a γ-CuTi-type TiAg(1 0 1) slab (thickness t = 10.8 Å) was studied in DFT (PBEsol) (remark: doubtful), where its D(E) averaged from about 0.2 eV below to about 0.2 eV above E<sub>F</sub> equals 0.835 states/eV per atom.
a LaN<sub>2</sub>(0 1 0) slab in C2/c (thickness t = 6.1 Å) was studied in r²SCAN+SOC, where its D(E) averaged from about 0.2 eV below to about 0.2 eV above E<sub>F</sub> equals 0.465 states/eV per atom.
SrMoN3 in P1 was studied in HISS, where its calculated max. energy gap near E<sub>F</sub> equals 1.812 eV and its calculated E<sub>gap</sub> (HOMO-LUMO) equals 1.812 eV.
a Ti<sub>6</sub>O(0 1 0) slab in Cmmm (thickness t = 12.2 Å) was studied in DFT (PBEsol), where its γ<sub>surf</sub> equals 2.74 J/m².